Computed values

Within r²SCAN + SOC, K3B3O4(OH)4·2H2O (Cmc21) is found to have a valence spin splitting of 1 meV and a conduction spin splitting of 0.00 meV.
BiCuW2O8 (P-1) was studied in r²SCAN, where its mean electron mass equals 1.50 m_e.
Within r²SCAN, Y6C2PTe3 (C2/m) is found to have a unscreened plasma energy of free electrons of 2.53 eV, a least unscreened plasma energy over polarisations of 1.82 eV, a lowest plasmon of 0.94 eV, a width of clear window above plasmon of 0.51 eV, a sunlight absorbed by an opaque piece of 67 % and a daylight through a 10 nm film of 41 %.
Within r²SCAN, Sc3Se (Pnma) is found to have an energy of formation of -0.89 eV/atom.
Within r²SCAN+rVV10, MnSiTe3 (R-3) is found to have a states at Fermi level with spin-orbit coupling of 0.39 per eV per atom.
Within r²SCAN, Sc6PtSn2 (P-62m) is found to have an interband ε2 (3 eV) of 11 and an interband ε2 (5 eV) of 8.2.
Within r²SCAN, barium protactinium iridium sulfide (Ba2PaIrS6) (Fm-3m) is found to have a volume of 24.1 Å³/atom.
Mg2CdO2(SO4) (P-1) was studied in r²SCAN shifted to the HSE06 gap, where its refractive index at 589 nm (at 53° from a) equals 1.69, its refractive index at 589 nm (at 49° from b) equals 1.71 and its refractive index at 589 nm (at 39° from a) equals 1.76.
Hf4BiSbAs2 (P-6m2) was studied in r²SCAN, where its elastic constant (C11) equals 167 GPa, its elastic constant (C12) equals 81.9 GPa, its elastic constant (C13) equals 93.2 GPa, its elastic constant (C33) equals 188 GPa and its elastic constant (C44) equals 107 GPa.
Within r²SCAN, intermetallic VCr2Fe (F-43m) is found to have a volume of 13.0 Å³/atom.
Within r²SCAN + SOC, Co2FeAl (P4/mmm) is found to have a spin magnetisation of 1.31 T. In experiments on Co2FeAl (Fm-3m), the saturation magnetisation is 1.23 T (bulk).
Within HSE, thallium calcium bismuth chloride (TlCaBiCl6) (P-31c) is found to have a computed band gap of 4.40 eV.
K3LiPu2O9 (P-3m1) was studied in r²SCAN shifted to the HSE06 gap, where its refractive index at 589 nm (across c) equals 2.40 and its refractive index at 589 nm (along c) equals 2.46.
Within r²SCAN, hafnium cobalt boride (Hf2CoB2) (P4/mbm) is found to have a net moment of 0.26 μB/atom.
barium lanthanum manganese nitride (BaLa2MnN4) (Cmcm) was studied in r²SCAN, where its states at the Fermi level per eV per atom of its element (Ba 5d) equals 0.038, its states at the Fermi level per eV per atom of its element (La 5d) equals 0.089, its states at the Fermi level per eV per atom of its element (La 4f) equals 0.022, its states at the Fermi level per eV per atom of its element (Mn 3d) equals 0.29 and its states at the Fermi level per eV per atom of its element (N 2p) equals 0.090.
Within r²SCAN, scandium americium tantalum oxide (ScAm2TaO6) (P21/c) is found to have a distance to the next valence band of its spin of 0.00 eV.
Within r²SCAN, intermetallic Ni2Cu2Zn (C2/m) is found to have a field gradient Vzz (Ni) of -1.41 ×10²¹ V/m², a field gradient's asymmetry (Ni) of 0.86, a quadrupole coupling size (Ni) of 5.52 MHz, a highest NQR line (Ni) of 3.08 MHz, a field gradient Vzz (Cu) of 0.94 ×10²¹ V/m² and a field gradient's asymmetry (Cu) of 0.84.
Within r²SCAN, calcium nickel aluminum germanide (Ca2NiAl4Ge2) (I4/mmm) is found to have a reflectance (450 nm) of 55 %, a reflectance (550 nm) of 49 %, a reflectance (633 nm) of 49 % and a reflectance (650 nm) of 49 %.
Within r²SCAN, cobalt germanide (CoGe3) (Cmce) is found to have a field gradient Vzz (Co) of 0.67 ×10²¹ V/m², a field gradient's asymmetry (Co) of 0.52, a quadrupole coupling size (Co) of 6.84 MHz and a highest NQR line (Co) of 1.42 MHz.
intermetallic Y2CoPt (Pmc21) was studied in r²SCAN, where its energy of formation equals -0.67 eV/atom.
Within r²SCAN, zincblende CrN is found to have a wavelength (dip in reflectance) of 570 nm and a reflectance (dip in reflectance) of 49 %.
Within r²SCAN, intermetallic TiNi14Zn (P4/mmm) is found to have a site moments (Ti) of -0.23 μB.
Within HSE, C11H9Cl2N3O (P-1) is found to have a computed least direct gap of 3.81 eV and a computed band gap with spin-orbit coupling of 3.81 eV.
Within r²SCAN+rVV10 shifted to the HSE06 gap, DyHI2 (R3m) (remark: 4f levels left out) is found to have an onset of direct absorption at 1 per μm of 4.01 eV, a computed onset above band gap of 0.35 eV, an onset of direct absorption at 10 per μm of 4.08 eV, a direct absorption at 589 nm of 0.00 per μm and an efficiency of an ideal solar cell 0.5 μm thick by direct absorption of 0.0 %.
Within r²SCAN+rVV10, intermetallic Ca3AgSn3Bi2 (P-62m) is found to have a states at the Fermi level of 0.44 per eV per atom.
Within HSE, cesium iridium bromide (Cs2IrBr6) (Fm-3m) is found to have a computed least direct gap of 1.25 eV.
Ag5AsSe4 (P1) was studied in HSE, where its computed band gap equals 1.54 eV.
Within r²SCAN+rVV10 shifted to the HSE06 gap, Pb4O2SCl2 (C2/m) is found to have a computed onset above band gap of 0.16 eV, an onset of direct absorption at 10 per μm of 3.43 eV, a direct absorption at 589 nm of 0.00 per μm and an efficiency of an ideal solar cell 0.5 μm thick by direct absorption of 11.6 %.
Within r²SCAN, intermetallic Ba2Au3Bi (Fmmm) is found to have a states at Fermi level with spin-orbit coupling of 0.34 per eV per atom.
intermetallic Ta3Ni7 (P-1) was studied in r²SCAN, where its computed band gap equals 0.00 eV.
Within r²SCAN+U, Ni2PaTeO8 (Cmmm) is found to have a mean Bader charge (Ni) of 1.44 e, a mean Bader charge (Pa) of 3.01 e, a mean Bader charge (Te) of 3.45 e and a mean Bader charge (O) of -1.17 e.
Bi2Nb3Se6 (P63/mcm) was studied in r²SCAN+rVV10, where its volume equals 25.3 Å³/atom.